AcBi₃S₆ (P2₁/m)
functional: r2SCAN+rVV10
shear modulus: 21 GPa
Young's modulus: 54 GPa

MoRu4Ga3 (I4/mmm)
functional: DFT (r2SCAN)
shear modulus: 107 GPa
Young's modulus: 280 GPa

TmPdSn (P6̄2m)
functional: DFT (r2SCAN)
shear modulus: 47 GPa
Young's modulus: 124 GPa

NbVNi (Amm2)
functional: DFT (r2SCAN)
shear modulus: 84 GPa
Young's modulus: 223 GPa